HSE06 predicts that a Hg_Si center in 4H-carborundum [#186] (4H polytype, charge -1, spin 1/2, on the hexagonal site of Si, about C1 symmetry, nucleus: C with 4 Si at 1.87 to 1.89 Å, 6.41 Å from the atom with the most spin) has a ¹³C Fermi contact term a of 9.17 MHz, a dipolar part of the ¹³C hyperfine interaction, (A∥ − A_iso)/2 of 6.14 MHz, a ∫(ρ↑ − ρ↓) dV over the atom's Voronoi cell of 0.052 electrons, a s-projected spin magnetization within the atom's PAW sphere of 0.002 electrons and a p-projected spin magnetization within the atom's PAW sphere of 0.033 electrons.